DFT results

low-density amorphous InGaZnO₄ (5.53 g/cm³), 96 O atoms, quenched structure 2, no defects
functional: DFT-r2SCAN
remark: not checked against measurements; a learned potential made the glass
site-averaged O 1s binding energy shift ΔEB without final-state effects for the 4 atoms with a first coordination shell of 2 In and 1 Zn, relative to the overall O average: -0.27 eV
site-averaged O 1s binding energy shift ΔEB without final-state effects for the 6 atoms with a first coordination shell of 2 In and 2 Zn, relative to the overall O average: -0.06 eV
site-averaged O 1s binding energy shift ΔEB without final-state effects for the 4 atoms with a first coordination shell of 3 In and 1 Zn, relative to the overall O average: -0.12 eV
site-averaged O 1s binding energy shift ΔEB without final-state effects for the 5 atoms with a first coordination shell of 1 In and 2 Ga, relative to the overall O average: 0.24 eV
mean deviation of the initial-state 1s binding energy from the all-oxygen average for the 6 oxygen atoms bonded to 1 In, 2 Ga and 1 Zn: 0.17 eV
mean deviation of the initial-state 1s binding energy from the all-oxygen average for the 13 oxygen atoms bonded to 1 In, 1 Ga and 1 Zn: -0.10 eV